Calculated properties

DFT-PBEsol gives Ca₃Mg₄La(110) surface (P4/mmm, No. 123) (slab thickness = 13.8 Å) a work function φ of 3.16 eV. DFT-HSE06 gives a (110) surface slab of Sc₃RuAg₂ (~9 Å thick, indexed on the ordered crystal's axes, outermost Ag replaced by Cu) a density of states within about 0.2 eV of the Fermi energy of 0.590 states/eV per atom.